First-principles data

Crystal & Symmetry & Case & Theory & Remark & Result \\
\hline
amorphous SiO$_{2}$ with 4.1 OH/nm² & - & band of the antisymmetric Si-O stretch of O bonded to two Si (mixed with the Si-O stretch of OH bonded to Si; bend of OH bonded to Si; the lower in wavenumber of 2 such; 2 modes per cell) at the reacting site after the step O-H* + O-Si(nPr)Cl2* → (O)2Si(nPr)Cl* + HCl (earlier: Si(nPr)Cl3 binds at O-H and loses Cl as HCl), cell area 1.5 nm² & DFT (PBEsol) & one small patch, and a learned potential made the glass; the product may have lower forms & mean length of the stretching bonds 1.665 Å \\
SnSSe (Se-Sn-S from the bottom) on GaSe bilayer with the GaSe layer on AbbA and the SnSSe layer on BaC sites & - & sites labeled bottom to top, uppercase for anions and lowercase for cations, strained to the same lattice parameter & HSE06 on r2SCAN+rVV10 geometries & not checked against measurements & valence band maximum relative to the vacuum above (at 0.21 of the way from Γ to K) -6.573 eV; share of the valence band maximum on layer 1 from the bottom 89 %; share of the valence band maximum on layer 2 from the bottom 11 %; conduction band minimum relative to the vacuum above (at M) -5.231 eV; share of the conduction band minimum on layer 1 from the bottom 2 %; share of the conduction band minimum on layer 2 from the bottom 98 % \\
one Cd atom on suspended single-layer 1T-TiS$_{2}$ with a closest-spaced pair of V_S, one per face & - & - & r2SCAN+rVV10 & this method missed its lab check; the empty opening is metastable & binding energy (at its deepest site, against the free atom, positive if bound) 1.12 eV; energy relative to the free atom (at the transition state for passing through) 0.73 eV; energy relative to bulk Cd (at its deepest site) 0.20 eV; energy relative to bulk Cd (at the transition state for passing through) 2.05 eV; energy relative to an adatom on the pristine sheet (at its deepest site) -0.47 eV; energy relative to an adatom on the pristine sheet (at the transition state for passing through) 1.38 eV \\
monoclinic HfO2 & P21/c & vacancy of Hf next to a vacancy of O, on the O site with 3 Hf neighbours at a mean 2.08 Å, net spin 1 μB at charge +1 and 0 μB at charge 0 & HISS & the host also self-traps holes; such values missed their lab check & vertical emission energy if radiative (hole capture at charge 0) 0.19 eV; vertical photoionization energy (hole release from charge +1) 3.69 eV \\
amorphous InGaZnO_x (In/Ga/Zn molar ratio 1/1/2) & - & O atom (neighbours Zn at 1.98 Å (which has 4 O), Zn at 2.00 Å (4 O), In at 2.15 Å (5 O), In at 2.25 Å (6 O); 2.56 Å from the defect) at an O vacancy (charge 0; the missing O was bonded to 1 In and 2 Zn; nearest metals Zn at 1.6 Å, Zn at 1.6 Å, In at 2.1 Å, Zn at 2.8 Å and In at 3.0 Å) & HSE06 ΔSCF on r2SCAN geometries & not checked against measurements; a learned potential made the glass & core-level O 1s binding-energy shift (relative to its element's mean in the defect-free film) -0.68 eV \\
Cl$_{2}$ adsorbate on bixbyite In$_{2}$O$_{3}$(111) bearing 3.4 bridging F per nm² from fluorination & - & adsorbed as the whole molecule, 0.56 per square nanometre & ωB97M-V//r2SCAN+rVV10 & not checked against measurements & adsorption energy (negative if bound) -0.55 eV \\
bare beta-Ga$_{2}$O$_{3}$ (010) & - & band of the Hf-O stretch of O bonded to Ga and Hf (mixed with the Ga-O stretch of O bonded to Ga and Hf; one mode per cell) at the reacting site after the step HfCl4 → HfCl3* + Cl*, cell area 1.4 nm² & r2SCAN+rVV10 & other bonds also changed, which the equation doesn't show; the product may have lower forms & mean length of the stretching bonds 1.873 Å; Cartesian force constant between the bond's two atoms (along the bond) 26.8 eV/Å²; share of the named motion in the band 53 % \\
Al$_{3}$Ni$_{2}$ & P$\bar{3}$m1, No. 164 & Ar bound to the Ni vacancy, Ar coordinated by 6 Al and 1 Ni, host Al displaced from the lattice sites & DFT (r2SCAN) & rough, from a coarse k-mesh & relaxation volume 15.0 Å³ \\
clean Si-Co-Si trilayer-terminated CoSi$_{2}$(111) & - & C atom (bonded to 3 H and N; C-N 1.44 Å) of intact adsorbed Al(NMe2)3, surface coverage 0.91 nm⁻² & r2SCAN ΔSCF on r2SCAN+rVV10 geometries & not checked against measurements; the hole is probably overscreened in this small cell & core-level C 1s binding-energy shift (relative to C bonded to 3 H and N in gaseous Al(NMe2)3, after adding the adsorbate-free surface's work function) -0.62 eV; final-state (screening) part of the C 1s shift (relative to C bonded to 3 H and N in gaseous Al(NMe2)3, after adding the adsorbate-free surface's work function) -1.65 eV \\
amorphous Al$_{2}$O$_{3}$ with 7.2 OH/nm² & - & band of the bend of OH bonded to two Al (the 3rd highest in wavenumber of 4 such; one mode per cell) at the reacting site after the step O-H* + HfCl4 → O-HfCl3* + HCl, cell area 1.1 nm² & r2SCAN+rVV10 & such values missed their lab check in r2SCAN+rVV10; one small patch, and a learned potential made the glass; other bonds also changed, which the equation doesn't show; the product may have lower forms & harmonic wavenumber 858 cm-1; harmonic wavenumber with D in place of H 662 cm-1 \\
gas-phase reaction TiH(CH$_{3}$)Cl$_{2}$ + H$_{2}$ → TiH$_{2}$(CH$_{3}$)Cl + HCl & - & - & collision-limit rate theory on PW6B95-D3(BJ)//ωB97X-D3(BJ) & the same calculation in ωB97M-V missed its lab check on rates; no saddle was found, and the real rate may be far lower & log10 of an upper bound on the rate constant in cm³ molecule⁻¹ s⁻¹ (100 °C, high-pressure limit) -35.6; log10 of an upper bound on the rate constant in cm³ molecule⁻¹ s⁻¹ (200 °C, high-pressure limit) -29.7; log10 of an upper bound on the rate constant in cm³ molecule⁻¹ s⁻¹ (300 °C, high-pressure limit) -25.9; log10 of an upper bound on the rate constant in cm³ molecule⁻¹ s⁻¹ (400 °C, high-pressure limit) -23.2 \\
Ir substituting for one Rh atom at a depth of 4.0 Å in Rh(110) & - & - & r2SCAN+rVV10 on rescaled rev-vdW-DF2 geometries & the same calculation in rev-vdW-DF2 missed its lab check on pure metals & substitution energy (Ir taken from solid Ir, Rh returned to solid Rh) -0.07 eV; segregation energy (from the like site 5.2 Å deep, negative if this site is favored) -0.01 eV \\
AlN(10-10), with one NH2 on each top Al and one H on each top N & - & band of the wag of NH2 bonded to Al (mixed with the rock of NH2 bonded to Al; the higher in wavenumber of 2 such; one mode per cell) at the reacting site after the step N-H* + HfCl4 → N-HfCl3* + HCl, 0.9 nm² cell & r2SCAN+rVV10 & noisy force constants; the product may have lower forms & harmonic wavenumber 665 cm-1 \\
MgAl2O4 & Fd-3m & cleavage on the (111) plane, spinel structure & DFT (r2SCAN) & this method missed its lab check; may depend on the slab's thickness; leaves out plastic flow and lattice trapping & Griffith mode-I fracture toughness (lowest over the crack front's directions) 1.31 MPa m^0.5; Griffith mode-I fracture toughness (highest over the crack front's directions) 1.33 MPa m^0.5 \\
SiH(CH$_{3}$)$_{3}$ + SiF$_{2}$ → CH$_{3}$Si(CH$_{3}$)$_{2}$SiHF$_{2}$ (insertion, gas phase) & - & - & CCSD(T)//ωB97X-D3(BJ) & - & reaction enthalpy at 298 K -120.0 kJ/mol \\
amorphous In-Ga oxide (In:Ga = 1:2) & - & O atom (of a hydroxyl; neighbours Ga at 1.86 Å (which has 4 O), Ga at 1.90 Å (4 O); H at 0.999 Å; 1.0 Å from the defect) at interstitial H (charge -1; as a hydroxyl; nearest metals Ga at 2.4 Å, Ga at 2.5 Å, Ga at 2.5 Å, In at 2.9 Å and Ga at 3.2 Å) & HSE06 on r2SCAN geometries & such values missed their lab check; a learned potential made the glass; metals trap two of the electrons, and in HSE06 such forms are almost never as stable as charge +1 & quadrupole coupling C_Q of ¹⁷O 6.64 MHz; field-gradient asymmetry η 0.46 \\
amorphous Ga-Zn oxide (Ga:Zn = 1:5) & - & O atom (bonded to 4 Zn; 3.84 Å from the defect) at interstitial H (charge -1; as a hydroxyl; nearest metals Ga at 2.4 Å, Zn at 2.4 Å, Zn at 2.8 Å, Zn at 3.0 Å and Zn at 3.1 Å) & HSE06 on r2SCAN geometries & such values missed their lab check; a learned potential made the glass; metals trap two of the electrons, and in HSE06 such forms are almost never as stable as charge +1; includes a lasting rearrangement of the glass & quadrupole coupling C_Q of ¹⁷O -1.92 MHz \\
amorphous InGaZnO_x (In/Ga/Zn molar ratio 2/1/2) & - & O atom (bonded to 1 In, 1 Ga and 1 Zn; to 2 In, 1 Ga and 1 Zn without the defect; 3.20 Å from the defect) at an O vacancy holding one H (charge -1; as H on metal; the missing O was bonded to 1 In, 1 Ga and 1 Zn; nearest metals Ga at 1.5 Å, Zn at 1.9 Å, In at 2.0 Å, Zn at 3.4 Å and Zn at 3.7 Å) & HSE06 on r2SCAN geometries & such values missed their lab check; a learned potential made the glass; it may ionize in a larger cell; metals trap two of the electrons, and in HSE06 such forms are almost never as stable as charge +1 & quadrupole coupling C_Q of ¹⁷O 2.84 MHz \\
a 2-atom Pd cluster on bare Ge(100), with buckled dimers (p(2×2)) & - & lowest form found, including any reaction with the surface & r2SCAN+rVV10 & an atom lies within the surface; the lowest form lies wholly beneath the top layer; it reacts with the surface, and a lower structure may well be missing & shortest Pd-Pd distance within the cluster 2.83 Å; shortest distance to a surface Ge atom 2.45 Å; net Bader charge on the cluster -0.72 e; net Hirshfeld spin moment on the cluster 0.0 μB; adhesion energy against the free cluster frozen in this shape (positive if bound) 7.52 eV \\
(Ca, Hf) co-doped layered hexagonal AlN with 8.33% Ca and 8.33% Hf on the cation sites, layers held flat & - & epitaxial constraint: wurtzite-phase (0001), biaxial strain +2%, single quasirandom configuration, Al$_{40}$Ca$_{4}$Hf$_{4}$N$_{48}$ & r2SCAN+rVV10 & - & effective coordination number of Al 3.8; mean bond length of Al 1.887 Å; effective coordination number of Ca 4.8; mean bond length of Ca 2.189 Å; effective coordination number of Hf 4.6; mean bond length of Hf 2.055 Å \\
amorphous In-Zn oxide (In:Zn = 2:1) & - & O atom (neighbours Zn at 1.92 Å (which has 3 O), Zn at 1.98 Å (4 O), In at 2.11 Å (5 O), In at 2.57 Å (5 O); 2.47 Å from the defect) at interstitial H (charge -1; as H on metal; nearest metals In at 1.7 Å, Zn at 1.8 Å, In at 2.1 Å, In at 3.3 Å and In at 3.4 Å) & HSE06 on r2SCAN geometries & such values missed their lab check; a learned potential made the glass; usually not the lowest form at this charge & quadrupole coupling C_Q of ¹⁷O 4.10 MHz; field-gradient asymmetry η 0.42 \\
the reaction Mo((CH3)3CN)2(N(CH3)2)2* → Mo((CH3)3CN)2(CH3NCH2)(N(CH3)2)* + H* on Mo(110) precovered with 5.7 CH3 per nm² & - & 1.75 nm² cell & rev-vdW-DF2 & getting through the layer probably has a higher barrier & C-H distance in the transition state (breaking bond) 1.54 Å; magnitude of the transition state's imaginary frequency (rigid slab) 764 cm-1; net Bader charge on the adsorbate in the transition state -1.50 e; zero-point correction to the forward barrier -0.06 eV \\
near-surface diffusion of atomic H into the Ti(0001) slab & - & hydrogen coverage 1.9 nm⁻², from the most favorable site on the surface to the most favorable one at most 2.15 Å beneath it & r2SCAN+rVV10 on rescaled rev-vdW-DF2 geometries & the same calculation in rev-vdW-DF2 missed its lab check; magnetic, but relaxed without spin & overall barrier (without zero-point energy) 1.03 eV \\
bare wurtzite ZnO(10$\bar{1}$0) & - & ordered monolayer of the carboxylic acid C11H5F17O2 (R-COOH → RCOO* + H*, R = 1H,1H,2H,2H-perfluorodecyl, H* on a surface anion), molecules packed at 1.99 per nm², 1 to a cell & rev-vdW-DF2 & not checked against measurements & reaction energy per molecule (from the uncoated surface and the gas, negative if favourable) -2.98 eV; reaction energy per area (from the uncoated surface and the gas, negative if favourable) -5.9 eV/nm² \\